F at a subsurface interstitial site of FM Ni(111), the most weakly bound atom of an adsorbed layer of 10.5 F atoms/nm² (5 per cell), with the others left on the surface, most stable site up to 2.15 Å deep
functional: rev-vdW-DF2
vertical offset of F above the highest atoms of the clean substrate: 0.02 angstrom
shortest d(F–Ni): 1.89 angstrom
d(F–F) to the nearest other atom of the adlayer: 3.67 angstrom
QTAIM charge of F: -0.70 e
change in the slab's magnetic moment: 1.0 Bohr magnetons

atomic fluorine incorporated interstitially just below the (111)-oriented Mo surface, the most weakly bound atom of an adsorbed layer of 5.8 F atoms/nm² (3 per cell), with the others left on the surface, most stable site up to 2.15 Å deep
functional: rev-vdW-DF2
vertical offset of F above the highest atoms of the clean substrate: -1.61 angstrom
shortest d(F–Mo): 2.07 angstrom
d(F–F) to the nearest other atom of the adlayer: 3.87 angstrom
QTAIM charge of F: -0.79 e